Simulation summary

Al3PAs2 (P63mc, no. 186)
functional: r2SCAN0
theoretical widest band gap in the vicinity of the Fermi level: 3.248 eV
theoretical E_LUMO − E_HOMO: 3.248 eV

VMgSiO5 (Cc, no. 9), neutral silicon-on-vanadium antisite defect (Si(V)), 32-atom cell
functional: r2SCANh
remark: doubtful
theoretical widest band gap in the vicinity of the Fermi level: 2.238 eV

GaSrF5 (C2/c, no. 15)
functional: DFT (r2SCAN)
theoretical widest band gap in the vicinity of the Fermi level: 6.881 eV
theoretical E_LUMO − E_HOMO: 6.881 eV

PdAgO2 (C2/m), neutral Pd vacancy (4-fold site), 24-atom cell
functional: DFT (r2SCAN)
remark: doubtful: the moment doesn't fit the electron count, so bands are partly filled on this k-mesh
theoretical widest band gap in the vicinity of the Fermi level: 0.262 eV
theoretical E_LUMO − E_HOMO: 0.000 eV

orthorhombic zinc silicon nitride, vanadium at the silicon position, 1 in 8
functional: hybrid DFT (HSE06)
theoretical widest band gap in the vicinity of the Fermi level: 2.702 eV
theoretical E_LUMO − E_HOMO: 2.702 eV
net μ_spin per cell: 1 Bohr magnetons
largest atomic spin magnetic moment: 0.824 Bohr magnetons

GeSb2Te4 (R3m), Co substituting for Ge, 1 in 4
functional: hybrid DFT (HSE06)
remark: doubtful: the moment doesn't fit the electron count, so bands are partly filled on this k-mesh
theoretical widest band gap in the vicinity of the Fermi level: 0.286 eV
theoretical E_LUMO − E_HOMO: 0.000 eV
net μ_spin per cell: 2.5 Bohr magnetons
largest atomic spin magnetic moment: 1.804 Bohr magnetons

Ti2Hf2S5Se3 (Pm, no. 6), neutral interstitial copper (Cu(i)), 24-atom cell
functional: HSE06+D3(BJ)
theoretical widest band gap in the vicinity of the Fermi level: 0.359 eV
theoretical E_LUMO − E_HOMO: 0.000 eV

Si9C (I-4), neutral F interstitial, 30-atom cell
functional: mBEEF
theoretical widest band gap in the vicinity of the Fermi level: 1.115 eV
theoretical E_LUMO − E_HOMO: 0.000 eV

PtHfS2Se2 (P3m1, no. 156)
functional: rVV10
theoretical widest band gap in the vicinity of the Fermi level: 0.319 eV
theoretical E_LUMO − E_HOMO: 0.319 eV

RaB2PbO6 (R-3, no. 148), neutral interstitial fluorine (F(i)), 30-atom cell
functional: hybrid DFT (HSE06)
remark: doubtful
theoretical widest band gap in the vicinity of the Fermi level: 2.976 eV

Ag4TiSe4 (I-42m)
functional: GW (G0W0 from r2SCAN)
theoretical widest band gap in the vicinity of the Fermi level: 1.673 eV
theoretical E_LUMO − E_HOMO: 1.673 eV

Cd3Mg2Se3Te2 (Cm, no. 8)
functional: PBEsol0
theoretical widest band gap in the vicinity of the Fermi level: 1.803 eV
theoretical E_LUMO − E_HOMO: 1.803 eV